WC run on Si5CGe4 in R3m, uniaxial strain ε = -3% along [0001] finished: N(E) within ~0.2 eV of E_F = 0.073 states/eV per atom
HSE run on Ni2ReTi3 in P4/mmm, uniaxial strain ε = +1.5% along [100] finished: V/N = 14 Å3/atom
r²SCAN run on HfTi2Mo in Immm finished: N(E) within ~0.2 eV of E_F = 1.048 states/eV per atom, Fermi velocity averaged over the Fermi surface = 3.059 10⁵ m/s
HSE run on CuNiN in P4/nmm, at a pressure of 12 GPa (remark: doubtful: it relaxed to a cell whose proportions differ from the given one's by over 8%) finished: N(E) within ~0.2 eV of E_F = 0.267 states/eV per atom
OFR2 run on MgZr3N in Pmmm, at 12 GPa finished: N(E) within ~0.2 eV of E_F = 0.596 states/eV per atom
DFT-LDA run on ordered W0.5Mo0.5Pt in Pmmm finished: V/N = 15 Å3/atom
HSE run on Pb5SSe3Te in I4mm, uniaxial strain ε = -0.75% along [001] finished: lattice parameter a = 4.394 Å, length of lattice vector c = 31.19 Å, crystal density = 7.901 g cm⁻³, average distance from each atom to its closest neighbor = 2.956 Å, shortest bond length from Te to its first coordination sphere = 3.130 Å, longest Te bond length in the first coordination shell = 3.338 Å
HSEsol run on MoTi in Pm-3m finished: N(E) within ~0.2 eV of E_F = 1.435 states/eV per atom, Fermi velocity averaged over the Fermi surface = 5.111 10⁵ m/s
r²SCAN run on Zn3TeS2 in I212121 finished: longest Zn bond length in the first coordination shell = 2.642 Å
HSE run on Ni4RhTa in F-43m finished: calculated electronic band gap = 0.0 eV
PBE0-1/3+SOC run on VYS4 in I41/a finished: calculated electronic band gap = 2.6 eV
GGA-PBEsol run on Sc2N in I41/amd finished: ρ_0λ averaged over transport directions = 14.52 10⁻¹⁶ Ω m², basal-plane ρλ = 15.39 10⁻¹⁶ Ω m², out-of-plane (c-axis) ρλ product = 13.05 10⁻¹⁶ Ω m², E − E(P63mc) = 22.95 meV/atom, Hill-averaged Poisson ratio = 0.227, polycrystalline longitudinal sound velocity = 7.794 km/s
SevenNet-0 (machine-learned potential) run on ZnMg6O7 in I4/mmm finished: shear modulus (VRH average) = 85.22 GPa, VRH-averaged elastic modulus E = 212.8 GPa, elastic stiffness constant C11 = 264.4 GPa, elastic stiffness constant C12 = 62.76 GPa, elastic stiffness constant C13 = 94.60 GPa, elastic stiffness constant C33 = 235.5 GPa
HSE06+D3(BJ) run on SnS2 in R-3m, uniaxial strain ε = +1.5% along [1-100] finished: calculated E_g^dir = 2.508 eV, energy relative to the unstrained structure = 1.953 meV/atom, uniaxial stress (+ tensile, − compressive) = 1.911 GPa [expt.: unstrained SnS2 (CdI2 type (C6), P-3m1): smallest direct gap = 2.88 eV (direct transition, optical absorption)]
HSE run on Ba2ZrMnO6 in Fm-3m (remark: not the ground state) finished: V/N = 13 Å3/atom
r²SCAN+rVV10 run on Si2Te3 in R-3m, at the lattice parameters of Ge2Te3 (remark: without LO-TO splitting) finished: highest optical phonon frequency at Γ = 318 1/cm